Computed values

At the PBEsol+DMFT level, orthorhombic Zr3NbTi2Ge4 in Amm2, #38 ((100) in-plane biaxial strain of +0.8%) shows a maximum PM-phase persistent d-shell moment of 0.285 μB, a maximum short-time (τ = 0) d-shell moment of 1.748 μB and a quasiparticle mass renormalization of 1.150.
According to PET-OMat-S (machine-learned potential), orthorhombic MgIn2GaSn2 in Ibam, #72 has a bulk modulus B0 of 38 GPa.
According to r²SCAN, rhombohedral CaNiF6 in R-3, #148 has a formation energy per atom of -2.66 eV atom⁻¹.
According to PET-OMAD-S (machine-learned potential), CaAl2As2 in R-3m has a formation energy per atom of -0.66 eV atom⁻¹.